surface reaction N₂H₄* → NH₂NH* + H* over Ir(111) in the presence of 3.1 adsorbed acac groups per nm², 1.61 nm² cell, acac: acetylacetonate; RPBE//rev-vdW-DF2 (remark: the layer rearranges into a higher form than its reference, and a lower one may exist; the layer has a lower arrangement that the search missed; the barrier may be too high, as the path starts above the reactants' lowest state; the search may have missed a lower arrangement of the layer); forward barrier Ea,fwd, referenced to the adsorbed reactant: 1.06 eV
elementary step RhCl(CO)₂* → Rh(CO)₂* + Cl* on NH-covered Rh(211) with 7.5 preadsorbed NH per nm², supercell area of 1.07 nm²; rev-vdW-DF2 (remark: this method missed its lab check on clean surfaces' barriers; the layer rearranges into a higher form than its reference, and a lower one may exist; an adsorbed state may be short-lived); forward barrier Ea,fwd, referenced to the adsorbed reactant: 0.01 eV
reaction Ru(dmpd)2* → Ru(CH3C(CH)CHC(CH2)CH3)(dmpd)* + H* on Ru(0001) precovered with 5.0 H per nm², 1.59 nm² cell, dmpd: 2,4-dimethylpentadienyl; optB88-vdW//rev-vdW-DF2 (remark: the same calculation in rev-vdW-DF2 missed its lab check on clean surfaces' barriers; the search may have missed a lower arrangement of the layer); forward barrier Ea,fwd, referenced to the adsorbed reactant: 0.29 eV; change in apparent activation energy relative to the clean surface, both measured from the gas phase: 0.10 eV
reaction Mo(CH2CHCH2)Cp(CO)2* → Mo(CH2CHCH2)Cp(CO)* + CO* on Mo(110) precovered with 9.1 CO per nm², supercell area of 1.75 nm²; rev-vdW-DF2 (remark: this method missed its lab check on clean surfaces' barriers); forward barrier Ea,fwd, referenced to the adsorbed reactant: 1.53 eV; change in apparent activation energy relative to the clean surface, both measured from the gas phase: 3.34 eV